First-principles data

Task: estimate the rev-vdW-DF2 result for MgVI4 [C2/m] (spins up-up-down).
Answer: mean nearest-neighbour distance 2.875 Å